Computed values

Formula, Space group, System, Method, Remark, Result
ordered Hf0.5Zr0.5O2, Pc, "N–Ti complex (N_O–Ti_Hf), orthorhombic (polar), (001) planes occupied alternately by Hf and Zr, defect charge +3, O site with CN = 3, C1 local symmetry", PBEsol at r2SCAN's lattice, -, average N–O bond length over 2 bonds to the defect N 1.436 Å
monoclinic ZrO2, P21/c, "N on O's site next to Sc on Zr's site, charge +4, at a 3-fold site of O, C1 symmetry", DFT-r2SCAN, the structure may be metastable in r2SCAN, "⟨d(N–O)⟩ (defect N, 2 neighbors, 72-site cell, 1 k-point) 1.397 Å; total spin moment m_spin 0 μ_B"
bixbyite In2O3, Ia-3, "N–Zn complex (N_O–Zn_In), C1-symmetric defect with net charge +4", DFT-r2SCAN, "the defect has a further local mode, which wasn't calculated", average N–O bond length over 2 bonds to the defect N 1.251 Å; total spin moment m_spin 0 μ_B